DFT results

DD-PBE0 on HSE06 geometries gives a Ni substitutional on Al in alpha-Al$_2$O$_3$ (R$\bar{3}$c) (charge -1, spin 1, about C3 symmetry, nucleus: Ni with 6 O at 1.98 to 2.07 Å, part of the defect and with the most spin) (remark: transition-metal guests' couplings missed their lab check; much of the isotropic part may be the PAW potential's error; the orbital term is left out, and may be large) a ⁶¹Ni isotropic hyperfine coupling constant a$_{iso}$ of 76.5 MHz.